| formula | space group | case | functional | remark | isotropic ¹²¹Sb hyperfine coupling constant [MHz] | anisotropic HFCC A_dip(¹²¹Sb) (with A∥ = A_iso + 2A_dip) [MHz] |
|---|---|---|---|---|---|---|
| wurtzite AlN | No. 186 | antimony at the nitrogen position (Sb_N), charge +2, spin 1, about Cs symmetry, nucleus: Sb with 4 Al at 2.44 to 2.56 Å, part of the defect and with the most spin | DFT-HSE06 | the isotropic part lacks core polarization | 62.8 | -233 |